MACE-MPA-0 (machine-learned potential) run on Sc2MgO4 (Fd-3m, cubic), neutral oxygen vacancy defect, vs. pure elements, 28 atoms/cell finished: formation energy = 7.06 eV
r2SCAN run on Hf2N2O(001) surface (C2/c, monoclinic), 4.8-Å-thick slab finished: ionization potential = 2.64 eV
PBE run on TaNbV2Se10 (Cm, monoclinic) (remark: doubtful: it includes the strain energy of another functional's geometry) finished: formation energy = -0.43 eV/atom
MACE-MPA-0 (machine-learned potential) run on ordered Hf0.25Zr0.75O2(001) surface (Immm, orthorhombic), 6.9-Å-thick slab finished: surface energy = 0.59 J/m2
PBE run on C54-TiSi2(100) surface, 7.1-Å-thick slab (remark: doubtful: it includes the strain energy of another functional's geometry) finished: surface energy = 2.13 J/m2
vdW-DF-C09 run on ordered AuBr0.5I0.5 (Amm2, orthorhombic), bromine-site selenium, 1 out of 8 finished: density of states within about 0.4 eV of the Fermi level = 0.258 states/eV per atom
HSE06+D3(BJ) run on Sb3Al3P2As4 (Cm, monoclinic) finished: computed band gap = 0.41 eV
HSE06@PBE run on Pb2SSe (P3m1), (11-20) surface, 10.1 Å film finished: electron affinity = 2.77 eV
PBEsol run on B1 ZrN, zirconium-site molybdenum, 1 out of 16 finished: lattice constant a = 4.536 Å, mean distance from the doped site to its 6 nearest neighbours = 2.275 Å, change in volume per atom = -1.083 %
PBE run on In4P2AsSb (R3m, rhombohedral), indium-site aluminum (next to 3 P and 1 Sb), 1 out of 16 finished: substitution energy = -0.24 eV
PBEsol run on Sr3GaN3(0001) surface (P63/m, hexagonal), 13.4-Å-thick slab finished: computed smallest direct gap = 0.752 eV
LDA run on Ti3CN2 (P21/m, monoclinic), nitrogen-site boron (site 1 of 2), dopant: B, 12.5% finished: density of states within about 0.4 eV of the Fermi level = 0.309 states/eV per atom
PW91 run on Si2GeC (P-4m2, tetragonal) (remark: doubtful: it includes the strain energy of another functional's geometry) finished: energy of mixing from SiC and SiGe in the F-43m structure = 428.0 meV/atom
PBEsol run on Y2Ni2Al(100) surface (Immm, orthorhombic), 4.1-Å-thick slab finished: mean distance to the nearest neighbour = 2.484 Å, distance between the film's outermost nuclei = 2.498 Å, shortest distance between two atoms = 2.285 Å
PET-MAD-S 1.6 (machine-learned potential) run on ordered HgSe0.5Te0.5(11-20) surface (R3m, rhombohedral), 11.2-Å-thick slab finished: surface energy = 0.18 J/m2
PBEsol run on SnPt2S3Se3, neutral selenium vacancy defect (site 3 of 3) in a sheet, vs. pure elements, 27 atoms/cell finished: formation energy = 1.98 eV
SevenNet-0 (machine-learned potential) run on InGa2N3 (P63mc, hexagonal), neutral gallium vacancy defect (site 1 of 2), vs. pure elements, 36 atoms/cell finished: formation energy = 6.56 eV
PBEsol run on AgCl, film with its surfaces parallel to the (001) planes, roughly 11 Å in thickness, outermost Ag sites occupied by Li finished: electron affinity = 3.31 eV
revPBE run on anatase HfO2 (I41/amd, tetragonal), hafnium-site niobium, 1 out of 10 finished: net spin moment of the cell = 1 μB, largest spin moment on one atom = 0.711 μB
PET-OMAD-S (machine-learned potential) run on LiZnPTe3Se (P1, triclinic) (remark: doubtful: the cell and its end members may not have kept one structure) finished: energy of mixing from LiZnPTe4 and LiZnPSe4 in the I-4 structure = -9.427 meV/atom
PBE run on vacancy-ordered double perovskite Cs2SnCl6(111) surface, 18.6-Å-thick slab finished: surface energy = 0.06 J/m2
PET-OMat-S (machine-learned potential) run on orthorhombic TiNiSi(001) surface, 13.9-Å-thick slab finished: surface energy = 2.39 J/m2
HSE06 run on In3Al2P2As3(11-20) surface (R3m, rhombohedral), 4.1-Å-thick slab finished: ionization potential = 5.91 eV
PBE run on CuPt-ordered GaP0.5As0.5 (R3m, rhombohedral) finished: lattice constant a = 3.980 Å, lattice constant c = 19.50 Å, density = 4.569 g/cm³, mean distance to the nearest neighbour = 2.413 Å, shortest distance between two atoms = 2.388 Å